Computed values

[HSE06 on r2SCAN geometries] InGaZnO4 in the amorphous phase, In atom (neighbours O at 2.03, 2.13, 2.15, 2.15 and 2.17 Å; nearest metal Ga at 2.93 Å; 2.33 Å from the defect) at an O vacancy (charge +1; the missing O was bonded to 3 In and 1 Ga; nearest metals In at 2.1 Å, In at 2.2 Å, In at 2.3 Å, Ga at 2.3 Å and Ga at 3.3 Å) (remark: a learned potential made the glass; it may ionize in a larger cell; this form is never the stable one in HSE06): s contribution to the local spin moment in the PAW sphere = 0.009 electrons, p contribution to the atom's net spin in its projector augmented-wave (PAW) sphere = 0.005 electrons, d-projected spin population within the atomic PAW sphere = 0.002 electrons